With LAK on r2SCAN geometries, we obtain for a Zn atom (bonded to 5 O; 3.81 Å from the defect) at an O vacancy holding one H (charge -1; as H on metal; the missing O was bonded to 1 In and 3 Ga; nearest metals Ga at 2.0 Å, Ga at 2.2 Å, Ga at 2.5 Å, In at 2.5 Å and In at 2.9 Å) in amorphous InGaZnO4 (remark: such values missed their lab check; a learned potential made the glass; metals trap two of the electrons, and in HSE06 such forms are almost never as stable as charge +1) a C_Q (e²qQ/h) of ⁶⁷Zn of 17.1 MHz.